crystal	space group	theory	lowest zone-center optical phonon frequency (negative if imaginary) [cm^-1]
monoclinic AgAsO₃	C2/m	PBEsol	55.85